We ran PET-OMat-S (machine-learned potential) on tetragonal BaFe₂PAs (space group I4mm) (-0.75% axial strain in the [100] direction) and found that its V/N is 19.1 Å^3/atom. When tetragonal Mo-Ni-Zn compound MoNi₃Zn₂ (space group P4/mmm) is calculated with HSE, the frequency of the lowest Γ-point optical mode (negative values denote imaginary frequencies) is 104.3 1/cm. We ran r²SCAN on cubic Cs₂NaZnF₆ (cesium sodium zinc fluoride) (space group Fm-3m) (at p = 8 GPa) (remark: doubtful: the average over energy may be far from the value at the Fermi level itself, and can even change the other way) and found that its average DOS within approximately ±0.2 eV of the Fermi level is 0.902 states/eV per atom. We ran r²SCAN on tetragonal Co-Pt-Ni compound CoPt₄Ni (space group P4/mmm) ([100] axis strained by +2.25%, remaining dimensions unchanged) and found that its frequency of the lowest Γ-point optical mode (negative values denote imaginary frequencies) is 33.92 1/cm. When rhombohedral Zr-V-Cr compound Zr₂V₃Cr (space group R-3m) is calculated with MACE-MPA-0 (machine-learned potential) (remark: doubtful: it relaxed to a cell whose proportions differ from the given one's by over 8%), the V/N is 16.3 Å^3/atom. We ran r2SCAN+D3(BJ) on monoclinic MgGeP₂O₈ (space group C2/m) (+1% axial strain in the [001] direction) (remark: without LO-TO splitting) and found that its highest phonon wavenumber at q = 0 (without LO–TO splitting) is 1254 1/cm. We ran PET-MAD-S 1.6+D3(BJ) (machine-learned potential) on hexagonal Rb₂AgAuTe₂ (rubidium silver gold telluride) (space group P-6m2) and found that its V/N is 33.0 Å^3/atom. We ran GGA-PBEsol on tetragonal SrCu₂SiS₄ (space group I-42m) (biaxially strained by +2.4% in the (001) plane) and found that its strain energy per atom is 5.548 meV/atom and its half-trace of the in-plane stress tensor (compression negative) is 2.048 GPa. When tetragonal Au-In compound Au₂In (space group I4/mmm) is calculated with PET-OMAD-S (machine-learned potential), the C44 is 13.93 GPa, the VRH Poisson's ratio is 0.455, the aggregate compressional wave velocity VP is 2.794 km s⁻¹, the transverse wave speed cT in a polycrystalline solid is 0.806 km s⁻¹ and the Debye temperature from elastic wave velocities is 103.2 K. We ran GGA-PBEsol on monoclinic Ge₆Se₅Te (space group C2/m) and found that its modulus of rigidity (Hill average) is 46.60 GPa, its Young's modulus (Voigt–Reuss–Hill average) is 112.5 GPa, its VRH Poisson's ratio is 0.207, its aggregate compressional wave velocity VP is 4.595 km s⁻¹, its transverse wave speed cT in a polycrystalline solid is 2.793 km s⁻¹ and its Debye temperature from elastic wave velocities is 326.9 K. When Pt7Ni2 (space group P-31m) (+1.6% biaxial strain in the (11-20) plane) is calculated with SevenNet-0 (machine-learned potential), the V/N is 15.0 Å^3/atom. When CeCuAl3 (space group Fmm2) is calculated with HISS, the magnetization M is 0.21 μB/atom. When Hf2ZrAl6 (space group P6/mmm) is calculated with PET-OMat-S (machine-learned potential), the frequency of the lowest Γ-point optical mode (negative values denote imaginary frequencies) is 84.84 1/cm. We ran HSE12s on tetragonal Mo-W-Co compound Mo₅WCo₂ (space group P-4m2) and found that its average DOS within approximately ±0.4 eV of the Fermi level is 0.505 states/eV per atom, its spin polarization around the Fermi energy is 4.30 % and its maximum spin magnetic moment on a single atom is 2.619 Bohr magnetons. We ran GW (G0W0 from r2SCAN) on tetragonal scheelite bismuth vanadate (space group I4₁/a) and found that its calculated lowest direct band-gap energy E_dir is 3.474 eV. We ran r²SCAN on orthorhombic Ba₄SeTe₃ (space group Pmmm) (biaxially strained by -1.6% in the (001) plane) and found that its strain energy per atom is 4.373 meV/atom and its half-trace of the in-plane stress tensor (compression negative) is -1.054 GPa. When orthorhombic TiNbCN (space group Pmm2) is calculated with HSE, the average DOS within approximately ±0.2 eV of the Fermi level is 0.457 states/eV per atom and the mean magnitude of the group velocity on the Fermi surface is 3.601 10⁵ m/s. When trigonal La₂SSeH₂ (space group P-3m1) is calculated with r2SCAN+D4, the calculated bandgap energy is 2.53 eV. We ran SCAN+rVV10 on SrAg3AlGa (space group P63/mmc) and found that its E_f is -0.29 eV atom⁻¹. When GaAlPAs (space group R3m) (-2% uniaxial strain along [0001]) is calculated with r²SCAN, the V/N is 21.3 Å^3/atom. We ran r²SCAN on B2 PdCu (space group Pm-3m) (-1% biaxial strain in the (111) plane) and found that its a is 2.968 Å, its mass per unit volume is 10.80 g/cm3, its average nearest-neighbor distance ⟨dNN⟩ is 2.560 Å, its min. Cu–1NN distance is 2.560 Å, its maximum first-shell Cu–neighbour separation r_max is 2.600 Å and its lattice strain Δd/d0 of the (111) planes is 0.753 %. In experiments on unstrained PdCu (CsCl type, Pm-3m), a = 2.99 Å. When K3Bi3Te2SSe3 (space group Cm) is calculated with rMS-RPBEl, the calculated lowest direct band-gap energy E_dir is 1.281 eV. We ran AM05 on monoclinic InGa₃P₂Bi₂ (space group Pm) (remark: doubtful: it includes the strain energy of another functional's geometry) and found that its E_f is -0.03 eV atom⁻¹. When orthorhombic Mg₂HgZnTe₄ (magnesium mercury zinc telluride) (space group Pmm2) (at the lattice parameters of Cd₂HgZnTe₄) is calculated with r²SCAN, the calculated bandgap energy is 1.35 eV.